DFT results

According to r²SCAN+rVV10, a surface Ge atom (bonded to 3 Ge, and to Si of the adsorbate; 0.5 Å below the adsorbate-free surface's top heavy atom) beside reacted Si2Cl6 (split into Cl5Si2 (on Ge) and Cl (on Ge)) on bare (100)-oriented germanium surface with asymmetric dimers in a primitive (2×2) pattern (surface coverage 0.78 nm⁻²) (remark: other products may be lower) has a lower end of the Ge–Ge bond-length range of 2.45 angstrom, a longest Ge–Ge bond length of 2.52 angstrom and a Ge–Si(ads) bond length of 2.36 angstrom.